According to r2SCAN, B2TeSeS2 (P-1) (remark: doubtful: it includes the strain energy of another functional's geometry) has an energy of mixing ΔE_mix (reference states: BSeS and BTeS, both in space group P-1) of -0.889 meV per atom.